First-principles data

r²SCAN, of the electrons alone, at long wavelengths gives AuLi3Se2 [R-3c, #167] a linear birefringence of 0.577 and an index of refraction (n) of 2.430.
r²SCAN, of the electrons alone, at long wavelengths predicts that Na2O2 (sodium peroxide) [Cmce, #64] has a linear birefringence of 0.108 and an index of refraction (n) of 1.522.
r²SCAN, of the electrons alone, at long wavelengths gives BeN3Br [P2/c, #13] a linear birefringence of 0.261 and an index of refraction (n) of 1.755.
r²SCAN, of the electrons alone, at long wavelengths predicts that RbN3 (rubidium azide) [C2/m, #12] has a linear birefringence of 0.393 and an index of refraction (n) of 1.601.
r²SCAN, of the electrons alone, at long wavelengths predicts that InTl3Cl4 [Pmmn, #59] has a linear birefringence of 0.171 and an index of refraction (n) of 2.249.
r²SCAN, of the electrons alone, at long wavelengths predicts that Rb2KAu3Sb2 [R-3m] has a linear birefringence of 0.277 and an index of refraction (n) of 2.885.
r²SCAN, of the electrons alone, at long wavelengths predicts that In2LiSe3I [Cm, #8] has a linear birefringence of 0.107 and an index of refraction (n) of 2.340.
r²SCAN, of the electrons alone, at long wavelengths predicts that BaCl2 [P-62m] has a linear birefringence of 0.021 and an index of refraction (n) of 1.767. Experiment gives BaCl2 (monoclinic) a refractive index of 1.736 (at 589 nm).
r²SCAN, of the electrons alone predicts that alpha-germanium selenide has a linear birefringence of 0.190 and an index of refraction (n) of 3.563. When GeSe (Pnma) is measured, the refractive index is 4.25 (at 589 nm).
r²SCAN, of the electrons alone, at long wavelengths predicts that NaMgPO4 (sodium magnesium phosphate) [I-4, #82] has a linear birefringence of 0.012 and an index of refraction (n) of 1.492.
r²SCAN, of the electrons alone, at long wavelengths gives YBi2O3Cl3 [Pmmn] a linear birefringence of 0.209 and an index of refraction (n) of 2.199.
r²SCAN, of the electrons alone, at long wavelengths gives Nd3LiSiSe4S3 [P63, #173] a linear birefringence of 0.002 and an index of refraction (n) of 2.657.